First-principles data

Q: What does hybrid DFT (HSE06) give for ZnRh2Mo (P4/mmm, #123)?
A: The c13 is 178.6 GPa, the c33 is 303.8 GPa, the c44 is 145.1 GPa, the Poisson's ratio (Voigt–Reuss–Hill average) is 0.285, the v_L (polycrystal) is 5.952 km/s and the transverse sound velocity v_t of the polycrystalline aggregate is 3.265 km/s.

Task: estimate the PBEsol+DMFT result for dicalcium cuprate (Immm, #71) ((100)-plane biaxial strain: +1%).
Answer: largest local d moment surviving at long times in the paramagnet 0.761 Bohr magnetons and largest instantaneous d-shell magnetic moment 0.909 Bohr magnetons

Task: estimate the DFT-PBEsol result for zirconium monogermanide (Fm-3m, #225).
Answer: c44 24.14 GPa, Poisson's ratio (Voigt–Reuss–Hill average) 0.316, v_L (polycrystal) 5.229 km/s, transverse sound velocity v_t of the polycrystalline aggregate 2.712 km/s and θ_D^el 333.8 K

Q: What does DFT (LDA) give for InZnF6 (R-3, #148) (remark: doubtful: it includes the strain energy of another functional's geometry)?
A: The ΔH_f is -2.22 eV/atom.

Task: estimate the PET-MAD-S 1.6 (machine-learned potential) result for AgCd3Nb3Ta3 (Amm2, #38).
Answer: bulk modulus B 127 GPa

Task: estimate the PET-MAD-S 1.6 (machine-learned potential) result for Na2RbAs (Fm-3m, #225).
Answer: bulk modulus B 23 GPa

Task: estimate the TM result for La3Sb2Te (P-3m1, #164).
Answer: mean density of states in a window of roughly ±0.2 eV centred on E_F 0.354 states/eV per atom

Q: What does DFT-PBEsol give for Al2Ni3PdTi2 (P-4m2, #115) (+1.5% shear deformation between [001] and [100]) (remark: without LO-TO splitting)?
A: The highest Γ-point phonon frequency is 348 cm^-1.